{"compound": "Au₃P₂", "space_group": "P-4m2, No. 115", "method": "hybrid DFT (HSE06)", "calculated energy gap [eV]": 0.00}
{"compound": "AgAuS₂", "space_group": "C2/m, No. 12", "system": "-1% [100] uniaxial strain", "method": "r2SCAN-L", "calculated energy gap [eV]": 0.00}
{"compound": "HfSnSe₄", "space_group": "P2/m, No. 10", "method": "HSE06+D3(BJ)", "remark": "doubtful", "calculated energy gap [eV]": 0.23}
{"compound": "Pd₂InF₈", "space_group": "C2/m, No. 12", "system": "-1% [010] uniaxial strain", "method": "HISS", "calculated energy gap [eV]": 0.00}